Calculated properties

crystal; space group; system; theory; result
tetragonal Sc₃Pd₂(100) surface; #127; 3.6 Å film; PBEsol+DMFT; "largest lasting moment of a d shell in the paramagnet 0.002 μB; largest instantaneous moment of a d shell 0.758 μB; mass enhancement of the quasiparticles 1.003"
tetragonal Ru₂PtNiAl₄; #123; -; PBEsol+DMFT; "largest lasting moment of a d shell in the paramagnet 0.050 μB; largest instantaneous moment of a d shell 1.343 μB"
rhombohedral La₄Ti₃O₁₂; #148; manganese substituting for titanium (site 2 of 2), 1 in 6; PBEsol+DMFT; "largest lasting moment of a d shell in the paramagnet 2.933 μB; largest instantaneous moment of a d shell 3.142 μB"
tetragonal Ru₂Ir₃Zn; #123; -; PBEsol+DMFT; "largest lasting moment of a d shell in the paramagnet 0.102 μB; largest instantaneous moment of a d shell 1.576 μB; mass enhancement of the quasiparticles 1.092"